diffusion of the pair of substitutional Fe and a vacancy on Ti sites along the Σ13 (510)[001] symmetric tilt grain boundary in rock-salt TiN / r²SCAN (remark: not checked against measurements) / segregation energy from the same defect in bulk TiN (negative if bound): -0.86 eV